Calculated properties

[r2SCAN] AlAs (F-43m), intrinsic stacking fault on (111), under 3% tensile strain along the plane's normal, counting the work against that constant stress: expansion normal to the fault plane = 0.018 angstrom, electron potential energy discontinuity at the fault, positive if higher on the cation-face side = 0.036 eV
[r2SCAN] ZnO (P6₃mc), I1-type BSF on (0001): expansion normal to the fault plane = 0.012 angstrom, electron potential energy discontinuity at the fault, positive if higher on the cation-face side = -0.082 eV
[r2SCAN] GSFE-curve midpoint (u/b = 0.5, b = 1/6[11-2]) on (111) in random fcc Al₀.₉₁₇Mg₀.₀₈₃, segregation not included (remark: rough): expansion normal to the fault plane = 0.12 angstrom
[r2SCAN] NiAl (Pm-3m), antiphase boundary on (112), with a shift of 1/2[11-1] (remark: rough): expansion normal to the fault plane = 0.14 angstrom
[r2SCAN] the intrinsic stacking fault on (111) in a random diamond-cubic Si0.917Sn0.083 alloy, without segregation: expansion normal to the fault plane = 0.04 angstrom
[r2SCAN] GaN (P63mc), inversion domain boundary of the type IDB* on (10-10), under 3% tensile strain along the plane's normal, counting the work against that constant stress: expansion normal to the fault plane = 0.053 angstrom
[r2SCAN] Ge (Fd-3m), coherent twin boundary on (111), with 2×10²⁰ free electrons per cm³: expansion normal to the fault plane = 0.012 angstrom
[r2SCAN] ZnSe (F-43m), coherent (111) twin boundary, twinned by rotation, not reflection, normal strain −3%, stress held constant and its work counted: expansion normal to the fault plane = 0.017 angstrom, electron potential energy discontinuity at the fault, positive if higher on the cation-face side = 0.008 eV